Computed values

1. HfZrO4 (hafnium zirconium oxide) in P-1, no. 2, point defect Al_i, atomically ordered alloy: HSE06 (remark: this charge state isn't settled) closest aluminum–oxygen distance, charge state +3 1.78 Å, closest aluminum–oxygen distance, charge state +1 1.77 Å